Simulation summary

Formula; Space group; Case; Theory; Result
NaNbTe2; R3m; gap: HSE06, wavelength: 1064, thickness: 500; an independent-particle absorption spectrum (r2SCAN+rVV10, shifted to HSE06's gap); "computed optical absorption edge minus bandgap 0.32 eV; spread of the absorption onset energy E_onset between polarisations 0.43 eV"
Ra₅Ba₃Te₈I₈; Cm; gap: HSE06, wavelength: 589, thickness: 500; an independent-particle absorption spectrum (r2SCAN, shifted to HSE06's gap); "computed optical absorption edge minus bandgap 0.05 eV; real part of the complex refractive index at 589 nm 2.39; double refraction for 589 nm light 0.466"
LiBeCl₃; C2/m; gap: HSE06, wavelength: 589, thickness: 500; an independent-particle absorption spectrum (r2SCAN+rVV10, shifted to HSE06's gap); "computed optical absorption edge minus bandgap 0.19 eV; spread of the absorption onset energy E_onset between polarisations 0.38 eV; linear absorption coefficient at a wavelength of 589 nm 0.00 per μm; photovoltaic efficiency limit for an absorber thickness of 500 nm 0.0 %; real part of the complex refractive index at 589 nm 1.72; double refraction for 589 nm light 0.025"
LiAlSn₂As₄; I4̄; gap: G0W0, wavelength: 589, thickness: 100; an independent-particle absorption spectrum (r2SCAN+rVV10, shifted to G0W0's gap); "computed optical absorption edge minus bandgap 0.05 eV; real part of the complex refractive index at 589 nm 3.76; double refraction for 589 nm light 0.019"
TlAuCl₄; C2/c; gap: HSE06, wavelength: 589, thickness: 500; an independent-particle absorption spectrum (r2SCAN+rVV10, shifted to HSE06's gap); "computed optical absorption edge minus bandgap 0.68 eV; spread of the absorption onset energy E_onset between polarisations 0.63 eV; linear absorption coefficient at a wavelength of 589 nm 0.47 per μm; photovoltaic efficiency limit for an absorber thickness of 500 nm 13.3 %; real part of the complex refractive index at 589 nm 2.27; double refraction for 589 nm light 0.576"
W₂O₅Cl₂; Cmm2; gap: own, wavelength: 589, thickness: 500; r2SCAN+U+rVV10; "computed optical absorption edge minus bandgap 0.09 eV; computed Kane energy at the minimum direct band gap 1.48 eV; spread of the absorption onset energy E_onset between polarisations 1.04 eV; linear absorption coefficient at a wavelength of 589 nm 0.00 per μm; photovoltaic efficiency limit for an absorber thickness of 500 nm 19.1 %; real part of the complex refractive index at 589 nm 3.06"
Re₂Se₃S; P1̄; gap: HSE06, wavelength: 589, thickness: 500; an independent-particle absorption spectrum (r2SCAN+rVV10, shifted to HSE06's gap); "computed optical absorption edge minus bandgap 0.06 eV; spread of the absorption onset energy E_onset between polarisations 0.23 eV; linear absorption coefficient at a wavelength of 589 nm 6.72 per μm; photovoltaic efficiency limit for an absorber thickness of 500 nm 25.1 %; real part of the complex refractive index at 589 nm 4.37; double refraction for 589 nm light 1.686"
InGa₂Se₃; Cm; gap: HSE06, wavelength: 589, thickness: 500; an independent-particle absorption spectrum (r2SCAN, shifted to HSE06's gap); "computed optical absorption edge minus bandgap 0.23 eV; real part of the complex refractive index at 589 nm 2.88; double refraction for 589 nm light 0.020"
K₄MgMoN₄; I222; gap: HSE06, wavelength: 589, thickness: 500; an independent-particle absorption spectrum (PBEsol, shifted to HSE06's gap); "computed optical absorption edge minus bandgap 0.11 eV; real part of the complex refractive index at 589 nm 2.22; double refraction for 589 nm light 0.263"
K2NaCu3As2; R3m; gap: HSE06, wavelength: 589, thickness: 500; an independent-particle absorption spectrum (r2SCAN, shifted to HSE06's gap); "computed optical absorption edge minus bandgap 0.07 eV; real part of the complex refractive index at 589 nm 3.55; double refraction for 589 nm light 0.832"
RhSbAs; P21/c; gap: HSE06, wavelength: 589, thickness: 500; an independent-particle absorption spectrum (r2SCAN, shifted to HSE06's gap); "computed optical absorption edge minus bandgap 0.19 eV; real part of the complex refractive index at 589 nm 5.02; double refraction for 589 nm light 0.898"
AsTeI; P2₁/m; gap: HSE06, wavelength: 589, thickness: 500; an independent-particle absorption spectrum (r2SCAN+D4, shifted to HSE06's gap); "computed optical absorption edge minus bandgap 0.06 eV; spread of the absorption onset energy E_onset between polarisations 0.23 eV; linear absorption coefficient at a wavelength of 589 nm 30.37 per μm; photovoltaic efficiency limit for an absorber thickness of 500 nm 31.3 %; real part of the complex refractive index at 589 nm 5.20; double refraction for 589 nm light 2.262"
MgMoO₄; P4̄2₁m; gap: HSE06, wavelength: 589, thickness: 500; an independent-particle absorption spectrum (r2SCAN, shifted to HSE06's gap); "computed optical absorption edge minus bandgap 0.54 eV; spread of the absorption onset energy E_onset between polarisations 0.13 eV; linear absorption coefficient at a wavelength of 589 nm 0.00 per μm; photovoltaic efficiency limit for an absorber thickness of 500 nm 1.1 %; V_d 14.1"
KSb(BO₃)₂; R3̄; gap: HSE06, wavelength: 589, thickness: 500; an independent-particle absorption spectrum (r2SCAN, shifted to HSE06's gap); "computed optical absorption edge minus bandgap 0.56 eV; real part of the complex refractive index at 589 nm 1.67; double refraction for 589 nm light 0.089"
YScS₃; Cmcm; gap: HSE06, wavelength: 589, thickness: 500; an independent-particle absorption spectrum (PBEsol, shifted to HSE06's gap); "computed optical absorption edge minus bandgap 1.15 eV; real part of the complex refractive index at 589 nm 3.16; double refraction for 589 nm light 0.182"
Cs₃Sn₂Br₉; P3m1; gap: HSE06, wavelength: 589, thickness: 50; an independent-particle absorption spectrum (r2SCAN, shifted to HSE06's gap); "computed optical absorption edge minus bandgap 0.15 eV; real part of the complex refractive index at 589 nm 1.60; double refraction for 589 nm light 0.935"
Si₂P₄O₃F₂; P2₁; gap: G0W0, wavelength: 589, thickness: 500; an independent-particle absorption spectrum (r2SCAN+rVV10, shifted to G0W0's gap); "computed optical absorption edge minus bandgap 0.00 eV; real part of the complex refractive index at 589 nm 2.80; double refraction for 589 nm light 1.841"
LiAgSn₂Te₃; R3m; gap: HSE06, wavelength: 589, thickness: 500; an independent-particle absorption spectrum (r2SCAN+rVV10, shifted to HSE06's gap); "computed optical absorption edge minus bandgap 0.24 eV; spread of the absorption onset energy E_onset between polarisations 0.03 eV; linear absorption coefficient at a wavelength of 589 nm 62.42 per μm; photovoltaic efficiency limit for an absorber thickness of 500 nm 22.9 %; real part of the complex refractive index at 589 nm 5.45; double refraction for 589 nm light 0.682"
SiBr₂Cl₄; C2; gap: HSE06, wavelength: 366, thickness: 500; an independent-particle absorption spectrum (r2SCAN+rVV10, shifted to HSE06's gap); "computed optical absorption edge minus bandgap 0.00 eV; spread of the absorption onset energy E_onset between polarisations 4.55 eV; linear absorption coefficient at a wavelength of 366 nm 0.74 per μm; photovoltaic efficiency limit for an absorber thickness of 500 nm 21.4 %"
NaCuCO3; P21/m; gap: HSE06, wavelength: 589, thickness: 500; an independent-particle absorption spectrum (r2SCAN, shifted to HSE06's gap); "computed optical absorption edge minus bandgap 0.53 eV; real part of the complex refractive index at 589 nm 1.90; double refraction for 589 nm light 0.345"
K₂AgPS₄; I4̄; gap: HSE06, wavelength: 1064, thickness: 500; an independent-particle absorption spectrum (r2SCAN, shifted to HSE06's gap); "computed optical absorption edge minus bandgap 0.44 eV; spread of the absorption onset energy E_onset between polarisations 0.02 eV; linear absorption coefficient at a wavelength of 1064 nm 0.00 per μm; photovoltaic efficiency limit for an absorber thickness of 500 nm 0.4 %; real part of the complex refractive index at 1064 nm 2.10; double refraction for 1064 nm light 0.107"
NaBe₂(BO₃)F₂; Cc; gap: HSE06, wavelength: 589, thickness: 500; an independent-particle absorption spectrum (r2SCAN+rVV10, shifted to HSE06's gap); "computed optical absorption edge minus bandgap 0.93 eV; spread of the absorption onset energy E_onset between polarisations 0.47 eV; linear absorption coefficient at a wavelength of 589 nm 0.00 per μm; photovoltaic efficiency limit for an absorber thickness of 500 nm 0.0 %; real part of the complex refractive index at 589 nm 1.38; double refraction for 589 nm light 0.040"
β-P₄S₅; -; gap: HSE06, wavelength: 589, thickness: 500; an independent-particle absorption spectrum (r2SCAN, shifted to HSE06's gap); "computed optical absorption edge minus bandgap 0.03 eV; real part of the complex refractive index at 589 nm 2.46; double refraction for 589 nm light 0.243"
BaSbO₃; R3̄; gap: HSE06, wavelength: 589, thickness: 500; an independent-particle absorption spectrum (r2SCAN+rVV10, shifted to HSE06's gap); "computed optical absorption edge minus bandgap 1.18 eV; spread of the absorption onset energy E_onset between polarisations 0.00 eV; linear absorption coefficient at a wavelength of 589 nm 0.00 per μm; photovoltaic efficiency limit for an absorber thickness of 500 nm 4.2 %; real part of the complex refractive index at 589 nm 2.65; double refraction for 589 nm light 0.023"
Ba(SCN)2; C2/c; gap: HSE06, wavelength: 589, thickness: 500; an independent-particle absorption spectrum (r2SCAN, shifted to HSE06's gap); "computed optical absorption edge minus bandgap 0.30 eV; spread of the absorption onset energy E_onset between polarisations 0.32 eV; linear absorption coefficient at a wavelength of 589 nm 0.00 per μm; photovoltaic efficiency limit for an absorber thickness of 500 nm 0.0 %; real part of the complex refractive index at 589 nm 1.95; double refraction for 589 nm light 0.701"
Na₃TlF₆; R3; gap: HSE06, wavelength: 589, thickness: 500; an independent-particle absorption spectrum (r2SCAN+rVV10, shifted to HSE06's gap); "computed optical absorption edge minus bandgap 0.41 eV; spread of the absorption onset energy E_onset between polarisations 0.06 eV; linear absorption coefficient at a wavelength of 589 nm 0.00 per μm; photovoltaic efficiency limit for an absorber thickness of 500 nm 0.0 %; real part of the complex refractive index at 589 nm 1.47; double refraction for 589 nm light 0.008"
CsHgSbSe₃; Cmcm; gap: own, wavelength: 2000, thickness: 500; r2SCAN+rVV10; "computed optical absorption edge minus bandgap 0.16 eV; computed Kane energy at the minimum direct band gap 2.28 eV; spread of the absorption onset energy E_onset between polarisations 1.09 eV; linear absorption coefficient at a wavelength of 2000 nm 0.00 per μm; photovoltaic efficiency limit for an absorber thickness of 500 nm 18.5 %"
antifluorite Mg2Ge; Fm-3m; -; an independent-particle absorption spectrum (r2SCAN, shifted to G0W0's gap); computed optical absorption edge minus bandgap 1.24 eV
CsSbS₂; C2/c; gap: HSE06, wavelength: 589, thickness: 500; an independent-particle absorption spectrum (r2SCAN+rVV10, shifted to HSE06's gap); "computed optical absorption edge minus bandgap 0.19 eV; spread of the absorption onset energy E_onset between polarisations 0.45 eV; linear absorption coefficient at a wavelength of 589 nm 0.00 per μm; photovoltaic efficiency limit for an absorber thickness of 500 nm 8.3 %; real part of the complex refractive index at 589 nm 2.41; double refraction for 589 nm light 0.700"
LuScW₂N₆; Pc; gap: HSE06, wavelength: 800, thickness: 500; an independent-particle absorption spectrum (r2SCAN+rVV10, shifted to HSE06's gap); "computed optical absorption edge minus bandgap 0.09 eV; real part of the complex refractive index at 800 nm 3.63; double refraction for 800 nm light 0.200"
Na₆Te₅; R3̄m; gap: HSE06, wavelength: 589, thickness: 500; an independent-particle absorption spectrum (r2SCAN, shifted to HSE06's gap); "computed optical absorption edge minus bandgap 0.76 eV; double refraction for 589 nm light 3.902"
SrCaSi; Pnma; gap: HSE06, wavelength: 589, thickness: 500; an independent-particle absorption spectrum (r2SCAN, shifted to HSE06's gap); "computed optical absorption edge minus bandgap 0.03 eV; spread of the absorption onset energy E_onset between polarisations 0.74 eV; linear absorption coefficient at a wavelength of 589 nm 50.49 per μm; photovoltaic efficiency limit for an absorber thickness of 500 nm 26.4 %; real part of the complex refractive index at 589 nm 4.31; double refraction for 589 nm light 0.887"